DFT results

R-3m MoB2(10-11) on Ia-3 Lu2O3(100) by r2SCAN+rVV10 (remark: this method failed a lab check: work of separation) → work of separation 2.52 J/m²
AlP(110) grown on cubic C(110) by r2SCAN+rVV10 with HSE06 band edges → valence offset (film less substrate) -0.330 eV, conduction offset (film less substrate) -3.37 eV
I-42d ZnSnP2(100) on P4mm PbTiO3(100) by r2SCAN+rVV10 with HSE06 band edges → valence offset (film less substrate) -0.0672 eV, conduction offset (film less substrate) -1.21 eV
I41/amd Sn(100) on I4/mcm Ta2B(101) by r2SCAN+rVV10 → work of separation 3.03 J/m², shortest distance across 2.42 Å, contact potential 0.617 eV
AlP(110) grown on ZrGeTe<sub>4</sub>(010) by r2SCAN+rVV10 with HSE06 band edges → valence offset (film less substrate) -1.30 eV, conduction offset (film less substrate) 0.326 eV
P42/mnm MnF2(100) on F-43m CdTe(110) by r2SCAN+rVV10 → work of separation 0.473 J/m², shortest distance across 2.35 Å, interface dipole 0.307 eV
CsGeI<sub>3</sub>(11-20) grown on tetragonal BaTiO<sub>3</sub>(100) by r2SCAN+rVV10 with HSE06 band edges → valence offset (film less substrate) 1.73 eV, conduction offset (film less substrate) -0.486 eV
Cu(111) on a Zr<sub>2</sub>InN(10-10) substrate, lattice match 3 by r2SCAN+rVV10 → work of separation 1.90 J/m², shortest distance across 2.54 Å, contact potential 1.18 eV
AlAs(110) grown on trigonal Si<sub>3</sub>N<sub>4</sub>(10-10), lattice match 2 by r2SCAN+rVV10 with HSE06 band edges → valence offset (film less substrate) 1.72 eV, conduction offset (film less substrate) -2.44 eV
CuAu(101) on N-terminated tungsten carbide-type TaN(10−12) by r2SCAN+rVV10 → work of separation 1.55 J/m², work of adhesion (at most twice the metal's surface energy) 1.55 J/m², contact angle 84.3 degrees, spacing 1.87 Å
I41/a BaAu2O4(100) on P63mc ZnO(10-10) by r2SCAN+rVV10 → work of separation 1.42 J/m², shortest distance across 1.95 Å, interface dipole -0.181 eV
Si(110) on a cubic ZnS(110) substrate by r2SCAN+rVV10 → work of separation 2.12 J/m², shortest distance across 2.24 Å, interface dipole 0.331 eV
Sm<sub>2</sub>O<sub>2</sub>Se(01-11) grown on CuGaS<sub>2</sub>(101) by r2SCAN+rVV10 with HSE06 band edges (remark: 4f levels left out) → valence offset (film less substrate) -0.100 eV, conduction offset (film less substrate) 0.688 eV
δ-NbN(100)/Sb<sub>2</sub>S<sub>3</sub>(100) interface by r2SCAN+rVV10 with HSE06 band edges (remark: this method failed a lab check: a barrier's change between two metals on one substrate) → electron barrier 0.147 eV, hole barrier 1.64 eV
CaF<sub>2</sub>(111) grown on Y<sub>2</sub>Si<sub>2</sub>O<sub>7</sub>(110) by r2SCAN+rVV10 with HSE06 band edges → valence offset (film less substrate) -2.23 eV, conduction offset (film less substrate) 0.649 eV
Rh(100) on a KH(100) substrate by r2SCAN+rVV10 (remark: this method failed a lab check: work of separation) → work of separation 1.43 J/m²
Cu(111) on Ta2O5(111) (B-type pentoxide structure) by r2SCAN+rVV10 → spacing 1.67 Å
Fm-3m ScSe(100) on Cmc21 Bi2GeO5(110), fit 2 by r2SCAN+rVV10 → shortest distance across 1.95 Å, interface dipole 0.587 eV
Co<sub>7</sub>NiSi<sub>16</sub> in Fm-3m by DFT-r2SCAN → density 5.08 g/cm³, energy above competing phases -1 meV/atom, cohesive energy 5.10 eV/atom, states at Fermi level 0.31 per eV per atom
PdSe<sub>2</sub>(001) grown on SrTiO<sub>3</sub>(110) by r2SCAN+rVV10 with HSE06 band edges → valence offset (film less substrate) 1.88 eV
MgAl<sub>2</sub>O<sub>4</sub>(100) grown on BaSnO<sub>3</sub>(100) by r2SCAN+rVV10 with HSE06 band edges → valence offset (film less substrate) 0.127 eV, conduction offset (film less substrate) 4.81 eV
P63/mmc Zr(0001) on I4/mcm KN3(101), fit 2 by r2SCAN+rVV10 (remark: this method failed a lab check: work of separation) → work of separation 2.60 J/m²
Cd3Ta on amorphous HfO2 by r2SCAN with HSE06 band edges (remark: a learned potential made the glass; doubtful) → hole barrier 4.18 eV
Mn<sub>2</sub>Fe<sub>3</sub>Ga<sub>3</sub> in Pmmm by DFT-r2SCAN → bulk modulus 114 GPa
SrTe(100) on an AlAs(110) substrate by r2SCAN+rVV10 → work of separation 0.338 J/m², shortest distance across 2.80 Å, interface dipole -1.02 eV
Cu(001) on ZrO2(100) (polar orthorhombic hafnia structure) by r2SCAN+rVV10 (remark: this method failed a lab check: a work of adhesion's change between two substrates) → work of separation 1.05 J/m², work of adhesion (at most twice the metal's surface energy) 1.05 J/m², contact angle 119 degrees [experiment: Cu on ZrO2: work of adhesion = 0.65 J/m² (liquid metal)]
(116)-oriented LaGa<sub>2</sub>Al<sub>2</sub> surface in I4/mmm by DFT-r2SCAN → work function 3.87 eV
Ir(110) on an YAlO<sub>3</sub>(001) substrate by r2SCAN+rVV10 → shortest distance across 1.99 Å, interface dipole 0.361 eV
R-3m RbTbS2(10-11) on Fm-3m Mg2Si(111), fit 3 by r2SCAN+rVV10 with HSE06 band edges (remark: 4f levels left out) → valence offset (film less substrate) -2.69 eV, conduction offset (film less substrate) -0.104 eV
NaCl(110) on a SrF<sub>2</sub>(111) substrate, lattice match 3 by r2SCAN+rVV10 → work of separation 0.357 J/m², shortest distance across 2.28 Å, interface dipole 0.483 eV
(110)-oriented Co<sub>21</sub>Ga<sub>2</sub>B<sub>6</sub> surface in Fm-3m by DFT-r2SCAN → surface energy 2.49 J/m²
Li(100) on a TbHg(100) substrate, lattice match 3 by r2SCAN+rVV10 → work of separation 1.65 J/m², shortest distance across 2.51 Å, contact potential -1.31 eV